Calculated properties

ordered Mg0.4Zn0.6S0.2Te0.8 (R3m, #160), +1.5% biaxial strain in (11-20), no Poisson relaxation
functional: DFT-r2SCAN
static dielectric constant κ: 9.5

ordered CsNa0.5Li0.5Te0.25Se0.75 (Fmm2, #42)
functional: DFT-PBEsol
static dielectric constant κ: 11.4

B3 BeSe
functional: DFT-PBEsol
static dielectric constant κ: 7.7

Au2MgSiSe2Te2 (C2, #5), fixed Au2CdSiSe2Te2 cell
functional: DFT-PBEsol
remark: doubtful
static dielectric constant κ: 15.6

Ba2Sr2SbBr5 (Immm, #71)
functional: DFT-PBEsol
static dielectric constant κ: 9.2

R-Nb2O5 (C2/m, #12), uniaxial [010] strain of -2%
functional: DFT-r2SCAN
static dielectric constant κ: 19.1
expt.: unstrained Nb2O5 (amorphous): static permittivity = 41.4 (ac value)

antiferroelectric KCN
functional: DFT-PBEsol
static dielectric constant κ: 4.8
expt.: KCN (Fm-3m): static permittivity = 6.15 (298 K, at 2 MHz)

ordered Mg0.4Cd0.6S0.8Se0.2 (Imm2, #44)
functional: DFT-r2SCAN
static dielectric constant κ: 7.9

zinc indium selenide (ZnIn2Se4) (P-42m, #111)
functional: r2SCAN+D4
static dielectric constant κ: 10.5

Cs3La3TeS5 (Cm, #8)
functional: DFT-r2SCAN
static dielectric constant κ: 12.5

GaNbO4 (I-4), on the lattice of GaVO4
functional: DFT-PBEsol
static dielectric constant κ: 5.0

CsIBr6 (R-3m), on the lattice of CsICl6
functional: DFT-r2SCAN
static dielectric constant κ: 13.1

ordered Ba0.5Ca0.5O (P6_3/mmc, #194)
functional: N12
static dielectric constant κ: 21.0

potassium strontium zinc sulfide (K2SrZn2S4) (C2/m, #12)
functional: DFT-PBEsol
static dielectric constant κ: 9.9

SrPbTeO6 (P312, #149)
functional: DFT-PBEsol
static dielectric constant κ: 11.0

tin oxide (SnO2) (C2/m, #12)
functional: DFT-PBEsol
static dielectric constant κ: 9.0
expt.: SnO2 (cassiterite, P42/mnm): static permittivity = 14 (natural mineral, dielectric-liquid separation method)

ZnCd2C3N6 (C2/m, #12), under biaxial strain of -1% in the (010) plane
functional: DFT-r2SCAN
static dielectric constant κ: 12.4

Cu2ZnSiS4 (Pmn2_1, #31), uniaxial [001] strain of +2.25%
functional: DFT-r2SCAN
static dielectric constant κ: 8.9

ordered AlAs0.6Sb0.4 (R3m, #160)
functional: DFT-PBEsol
remark: doubtful
static dielectric constant κ: 12.6

MgGa2GeO6 (R3, #146)
functional: DFT-PBEsol
static dielectric constant κ: 13.0

calcium zirconium selenide (Ca6ZrSe8) (Fm-3m, #225), +2.4% biaxial strain in (111), no Poisson relaxation
functional: DFT-r2SCAN
static dielectric constant κ: 13.5

beryllium zinc cadmium sulfide (BeZn2CdS4) (P-42m, #111)
functional: DFT-r2SCAN
static dielectric constant κ: 8.7

Zr2Rh2AsP (P-4m2)
functional: r2SCAN+D3(BJ)-ATM
static dielectric constant κ: 20.9

CaZnOS (P6_3mc, #186), uniaxial [11-20] strain of +1.5%
functional: DFT-r2SCAN
static dielectric constant κ: 10.5

potassium magnesium fluoride (K3Mg2F7) (I4/mmm, #139)
functional: r2SCAN+D3(BJ)-ATM
static dielectric constant κ: 5.8

ordered Sn0.25Ge0.5Si0.25S2 (P-4, #81)
functional: DFT-PBEsol
static dielectric constant κ: 9.3

Ba2InO3F (P4/nmm, #129), under biaxial strain of -2% in the (001) plane
functional: DFT-r2SCAN
static dielectric constant κ: 17.6

CuBOSe (Cc, #9), P = 3 GPa
functional: DFT-PBEsol
static dielectric constant κ: 14.4

In2B3N5 (I-4m2, #119), P = 2 GPa
functional: DFT-r2SCAN
remark: doubtful: two programs disagree under PBEsol
static dielectric constant κ: 18.7

Ga2Se2Te (I4_1md, #109), under biaxial strain of +3% in the (100) plane
functional: DFT-r2SCAN
static dielectric constant κ: 8.7

calcium scandium titanium oxide (CaSc2TiO6) (R-3, #148), fixed CaSc2HfO6 cell
functional: DFT-r2SCAN
static dielectric constant κ: 32.8

Al2TeSe4 (I4/m, #87), uniaxial [110] strain of -3%
functional: DFT-r2SCAN
static dielectric constant κ: 16.5